First-principles data

With r2SCAN+rVV10//rev-vdW-DF2, we obtain for the reaction SiH2I2* → SiHI2* + H* on Si-terminated C54-TiSi2(111) precovered with 10.3 CH3 per nm² (1.36 nm² cell) (remark: the same calculation in rev-vdW-DF2 missed its lab check on clean surfaces' barriers; the surface itself rearranges; the layer rearranges into a lower form than its reference; the layer has a lower arrangement that the search missed; counts from the reactant's rearranged layer; may include a further rebuilding of the surface; the barrier may be too low, as DFT didn't follow the whole path) a barrier height from the adsorbed reactant to the transition state of 1.49 eV.
With RPBE//rev-vdW-DF2, we obtain for the reaction Co(EtCp)2* → Co(cyclo[C(CHCH3)CHCHCHCH])(EtCp)* + H* on Si-terminated CoSi2(111) precovered with 5.4 Cl per nm² (1.49 nm² cell) (remark: includes a transfer of charge that depends on the cell, and is probably overstated) a barrier height from the adsorbed reactant to the transition state of 1.47 eV.
With rev-vdW-DF2, we obtain for the Al(CH3)3* → Al(CH3)2* + CH3* elementary step on rhodium (211) with 1.7 acac ligands per square nanometre (1.78 nm² cell, acac: acetylacetonate) (remark: this method missed its lab check on clean surfaces' barriers; an adsorbed state may be short-lived; it may split as it lands; only an estimate, as no saddle converged) a barrier height from the adsorbed reactant to the transition state of 0.29 eV.
With optB88-vdW//rev-vdW-DF2, we obtain for the reaction Ru(Me-amd)2(CO)2* → Ru(Me-amd)(CO)2* + Me-amd* on Ru(0001) precovered with 10.1 H per nm² (1.59 nm² cell, Me-amd: N,N'-dimethylacetamidinate) (remark: the same calculation in rev-vdW-DF2 missed its lab check on clean surfaces' barriers; the search may have missed a lower arrangement of the layer) a barrier height from the adsorbed reactant to the transition state of 0.34 eV and a TS energy vs. gas-phase reactant of -3.23 eV.
Calculations on the formation of (CH3)3CNH* and H* from (CH3)3CNH2* on the Mo(110) slab with Cp preadsorbed at a surface density of 2.3 nm⁻² (lateral cell area: 1.75 nm²) with r2SCAN+rVV10//rev-vdW-DF2 (remark: the same calculation in rev-vdW-DF2 missed its lab check on clean surfaces' barriers) yield a barrier height from the adsorbed reactant to the transition state of 0.77 eV.
With optB88-vdW//rev-vdW-DF2, we obtain for the transfer of one hydrogen atom from SiH2I2* to the surface, leaving SiHI2*, on Co/Si-terminated CoSi(100) with Si preadsorbed at an areal density of 13.7 nm⁻² (lateral cell area: 1.17 nm²) (remark: the same calculation in rev-vdW-DF2 missed its lab check on clean surfaces' barriers) a barrier height from the adsorbed reactant to the transition state of 0.39 eV, a reverse activation energy relative to the separately adsorbed products of 1.47 eV and a TS energy vs. gas-phase reactant of -0.32 eV.
With RPBE//rev-vdW-DF2, we obtain for the reaction Al(CH3)3Cl* → Al(CH3)2Cl* + CH3* on Al/Cu-terminated θ-CuAl2(101) a barrier height from the adsorbed reactant to the transition state of 0.03 eV.
Calculations on the reaction MoH2Cp2* → MoH2(Cp)* + (Cp)* on Mo/Si-terminated tetragonal MoSi2(110) with optB88-vdW//rev-vdW-DF2 (remark: the same calculation in rev-vdW-DF2 missed its lab check) yield a barrier height from the adsorbed reactant to the transition state of 0.31 eV and a TS energy vs. gas-phase reactant of -2.52 eV.
Calculations on the surface step SiH2I2* → SiHI2* + H* on the Ni termination of δ-Ni2Si(100) (cell axes b < a < c) covered beforehand with 2.9 CH2CHCH2 per nm² (lateral cell area: 1.05 nm²) with rev-vdW-DF2 (remark: this method missed its lab check on clean surfaces' barriers; the layer rearranges into a higher form than its reference, and a lower one may exist; it may split as it lands) yield a barrier height from the adsorbed reactant to the transition state of 0.06 eV.
With RPBE//rev-vdW-DF2, we obtain for the reaction Sc(MeCp)3* → Sc(MeCp)2* + (MeCp)* on Al/Sc-terminated Al3Sc(111) precovered with 2.5 CH3CH(CH2)CH3 per nm² (lateral cell area: 2.03 nm²) (remark: the barrier may be too high, as the path starts above the reactants' lowest state; only an estimate, as no saddle converged; the reactant is unbound in this method, so this means little) a barrier height from the adsorbed reactant to the transition state of 2.23 eV.
Calculations on the surface reaction HI(a) → H(a) + I(a) over Si-terminated NiSi2(111) precovered by I at 6.9 per nm² (lateral cell area: 1.15 nm²) with RPBE//rev-vdW-DF2 (remark: an adsorbed state may be short-lived; the reactant is unbound in this method, so this means little) yield a barrier height from the adsorbed reactant to the transition state of 0.76 eV.
Calculations on the reaction Ni(CH2CHCH2)(Cp)* → Ni(CH2CHCH)(Cp)* + H* on Al/Ni-terminated NiAl(110) precovered with 12.8 Al per nm² (0.94 nm² cell) with rev-vdW-DF2 (remark: this method missed its lab check on clean surfaces' barriers; the surface itself rearranges) yield a barrier height from the adsorbed reactant to the transition state of 0.95 eV and a TS energy vs. gas-phase reactant of -1.01 eV.
Calculations on the reaction Ir(CH2CHCHCH2)(Cp)* → Ir(Cp)* + CH2CHCHCH2* on Ir(111) precovered with 1.9 (Cp) per nm² (lateral cell area: 1.61 nm²) with optB88-vdW//rev-vdW-DF2 (remark: the same calculation in rev-vdW-DF2 missed its lab check on clean surfaces' barriers; the layer has a lower arrangement that the search missed; DFT didn't follow the whole path) yield a barrier height from the adsorbed reactant to the transition state of 1.32 eV and a TS energy vs. gas-phase reactant of 0.21 eV.
With optB88-vdW//rev-vdW-DF2, we obtain for the reaction Ti(Cp)* → Ti(cyclo[CCHCHCHCH])* + H* on Si/Ti-terminated Ti5Si3(0001) (remark: the same calculation in rev-vdW-DF2 missed its lab check) a barrier height from the adsorbed reactant to the transition state of 0.88 eV.
With RPBE//rev-vdW-DF2, we obtain for the reaction Ru(acac)2(CO)2* → Ru(CH3C(O)CC(CH3)O)(acac)(CO)2* + H* on Al-terminated RuAl(100) precovered with 1.9 CH3CH(CH2)CH3 per nm² (1.61 nm² cell, acac: acetylacetonate) a barrier height from the adsorbed reactant to the transition state of 0.95 eV and a ΔΔE_TS (covered − clean, each vs. gas phase) of 0.54 eV.
Calculations on the reaction Zr(cyclo[CCHCHCHCH])(N(CH3)2)3* → Zr(N(CH3)2)3* + cyclo[CCHCHCHCH]* on Al-terminated D023-ZrAl3(110) with rev-vdW-DF2 (remark: this method missed its lab check) yield a barrier height from the adsorbed reactant to the transition state of 0.70 eV.
Calculations on the reaction SiCl2N(CH3)2* → SiClN(CH3)2* + Cl* on Ni/Si-terminated NiSi(010) (axes b < a < c) with RPBE//rev-vdW-DF2 (remark: the barrier may be too low, as DFT didn't follow the whole path) yield a barrier height from the adsorbed reactant to the transition state of 0.40 eV.
With rev-vdW-DF2, we obtain for the reaction CH2CHC* → CHCHC* + H* on Pt(111) (remark: this method missed its lab check) a barrier height from the adsorbed reactant to the transition state of 1.07 eV.
Calculations on Ta(CH3)2(NH2)Cl2* → Ta(CH3)2(NH)Cl2* + H* on the N-terminated ε-TaN(10-11) surface with optB88-vdW//rev-vdW-DF2 (remark: the same calculation in rev-vdW-DF2 missed its lab check; a bond is so stretched that an adsorbate may be little more than its pieces; the barrier may be far too high, as the path may not begin at the reactant's lowest pose) yield a barrier height from the adsorbed reactant to the transition state of 1.33 eV.
With rev-vdW-DF2, we obtain for the reaction Co(CH3C(O)CHC(CH2)O)(acac)2* → Co(acac)2* + CH3C(O)CHC(CH2)O* on Co(0001) (acac: acetylacetonate) (remark: this method missed its lab check; close to its periodic image, so may depend on the cell's size; only an estimate, as no saddle converged) a barrier height from the adsorbed reactant to the transition state of 1.10 eV.
Calculations on the SiH2I2* → SiH2I* + I* step on IrSi(011) with Si termination, axes b < a < c, and 5.1 F per nm² preadsorbed (lateral cell area: 1.57 nm²) with RPBE//rev-vdW-DF2 (remark: it may split as it lands; the reactant is unbound in this method, so this means little) yield a barrier height from the adsorbed reactant to the transition state of 0.80 eV.
With r2SCAN+rVV10//rev-vdW-DF2, we obtain for TaBr* → Ta* + Br* bond scission on Al-terminated Al3Ta (110) pre-covered with 6.5 Al nm⁻² (lateral cell area: 1.4 nm²) (remark: the same calculation in rev-vdW-DF2 missed its lab check on clean surfaces' barriers; the barrier may be too high, as the path starts above the reactants' lowest state; the surface itself rearranges) a barrier height from the adsorbed reactant to the transition state of 1.15 eV and a ΔΔE_TS (covered − clean, each vs. gas phase) of -0.50 eV.
With RPBE//rev-vdW-DF2, we obtain for the reaction Si2Cl6* → 2 SiCl3* on Si-terminated TaSi2(10-12) precovered with 5.2 I per nm² (1.53 nm² cell) (remark: only an estimate, as no saddle converged; the reactant is unbound in this method, so this means little) a barrier height from the adsorbed reactant to the transition state of 2.18 eV.
With rev-vdW-DF2, we obtain for the surface reaction CHC* → C2* + H* on CsCl-type RuSi (110), Ru/Si-terminated, carrying 14.4 Si per nm² beforehand (lateral cell area: 0.97 nm²) (remark: this method missed its lab check on clean surfaces' barriers; an adsorbed state may be short-lived; the barrier may be too high, as the path starts above the reactants' lowest state; the surface itself rearranges) a barrier height from the adsorbed reactant to the transition state of 2.01 eV.
With r2SCAN+rVV10//rev-vdW-DF2, we obtain for CH3CHCHC(CH3)O(ads) → CH3CCHC(CH3)O(ads) + H(ads) on Al-terminated Ni2Al3(10-11) (remark: the same calculation in rev-vdW-DF2 missed its lab check) a barrier height from the adsorbed reactant to the transition state of 1.66 eV and a TS energy vs. gas-phase reactant of -1.75 eV.
Calculations on CO_ad → Cad + O_ad on Hf/N-terminated HfN(100) with r2SCAN+rVV10//rev-vdW-DF2 (remark: the same calculation in rev-vdW-DF2 missed its lab check; the barrier may be too low, as DFT didn't follow the whole path) yield a barrier height from the adsorbed reactant to the transition state of 0.59 eV and a TS energy vs. gas-phase reactant of -0.69 eV.
With r2SCAN+rVV10//rev-vdW-DF2, we obtain for the reaction SiHCl3* → SiHCl2* + Cl* on Si-terminated Mo3Si(110) precovered with 8.9 Cl per nm² (1.35 nm² cell) (remark: the same calculation in rev-vdW-DF2 missed its lab check on clean surfaces' barriers; the saddle has no imaginary mode on a rigid slab; the surface itself rearranges; the layer rearranges into a higher form than its reference, and a lower one may exist; DFT didn't follow the whole path; the saddle is mainly another motion than the bond's breaking) a barrier height from the adsorbed reactant to the transition state of 3.55 eV and a TS energy vs. gas-phase reactant of 3.14 eV.